Simulation summary

MgCd4S2Te3 (R3m, No. 160) was studied in LDA, where its ΔHf equals -0.5 eV per atom.

Ge2SSe2Te (P3m1, No. 156) was studied in r2SCAN+rVV10, where its ΔHf equals -0.1 eV per atom.

Within HSE06, Mg7S5SeTe (R3m) (remark: doubtful: it includes the strain energy of another functional's geometry) is found to have a ΔHf of -1.4 eV per atom.

RbGaIn2Cl6 (R3) was studied in mBEEF (remark: doubtful: it includes the strain energy of another functional's geometry), where its ΔHf equals -1.3 eV per atom.

Within HSE06, BaSc2AgZn (I4mm, No. 107) is found to have a ΔHf of 0.0 eV per atom.

Within r2SCAN, Ba2SbAsO7 (Imma, No. 74) is found to have a ΔHf of -2.1 eV per atom.

In4P3As (P3m1) was studied in PET-OMat-S (machine-learned potential), where its ΔHf equals -0.2 eV per atom.

Within HSE06, ZrAuZn2 (Fm-3m, No. 225) is found to have a ΔHf of -0.3 eV per atom.

ScAlSn (Cmcm, No. 63) was studied in HSE06, where its ΔHf equals -0.5 eV per atom.

Al2GaSb3 (R3, No. 146) was studied in MACE-MPA-0 (machine-learned potential), where its ΔHf equals -0.2 eV per atom.

LaNi5Al2 (I4/mmm, No. 139) was studied in LDA (remark: doubtful: it includes the strain energy of another functional's geometry), where its ΔHf equals -0.4 eV per atom.

Within SOGGA, Sc6Pt4AlGa (C2/m, No. 12) is found to have a ΔHf of -1.0 eV per atom.

CaPd2Sn (R-3m) was studied in PBEsol, where its ΔHf equals -0.7 eV per atom.

Within HSE06, Ba2CuAu (P63/mmc) is found to have a ΔHf of -0.4 eV per atom.

Within SCAN, Mg2TiTaN4 (P2/m, No. 10) (remark: doubtful: it includes the strain energy of another functional's geometry) is found to have a ΔHf of -1.5 eV per atom.

Within PBEsol, RbK3Br4F4 (Amm2, No. 38) is found to have a ΔHf of -1.9 eV per atom.

Within PBEsol, HfPd2 (P6/mmm, No. 191) is found to have a ΔHf of -0.5 eV per atom.

Within r2SCAN+rVV10, In2SnS (I-42d) is found to have a ΔHf of -0.3 eV per atom.

AlB2-type BaGa2 was studied in PBEsol, where its ΔHf equals -0.5 eV per atom.

Hf2SnS6 (P-3m1) was studied in rVV10, where its ΔHf equals -1.3 eV per atom.

Ta2Nb4Mo5W (I4/mmm, No. 139) was studied in r2SCAN, where its ΔHf equals -0.1 eV per atom.

ZrNb3C4 (Pm-3m, No. 221) was studied in PBEsol, where its ΔHf equals -0.7 eV per atom.

Within OFR2, K3CrMo2O6 (C2/m, No. 12) (remark: not the ground state; doubtful: it includes the strain energy of another functional's geometry) is found to have a ΔHf of -1.7 eV per atom.

MnIrBr6 (R-3, No. 148) was studied in MS1 (remark: doubtful: it includes the strain energy of another functional's geometry), where its ΔHf equals -0.4 eV per atom.

Ta2SiC (Immm) was studied in PET-MAD-S 1.6 (machine-learned potential), where its ΔHf equals -0.1 eV per atom.

Within MS-PBEl, Ti2SiN (R-3m, No. 166) is found to have a ΔHf of -1.1 eV per atom.

Within PBEsol+SOC, Au2Al2S3Se (C2) (remark: doubtful: it includes the strain energy of another functional's geometry) is found to have a ΔHf of -0.6 eV per atom.

Within HSE06, Cs2Fe4Se3S (Amm2) is found to have a ΔHf of 0.1 eV per atom.

Within HSE06, Sc3IrIn2Al3 (P-62m, No. 189) (remark: doubtful: it includes the strain energy of another functional's geometry) is found to have a ΔHf of -0.7 eV per atom.

ordered ZrS1.5Se0.5 (Pm, No. 6) was studied in LDA (remark: doubtful: it includes the strain energy of another functional's geometry), where its ΔHf equals -1.6 eV per atom.

MnPbSeTe (P4mm) was studied in rVV10 (remark: not the ground state), where its ΔHf equals -0.2 eV per atom.

Within PBEsol, Ti2FeB6 (R-3m, No. 166) is found to have a ΔHf of -0.7 eV per atom.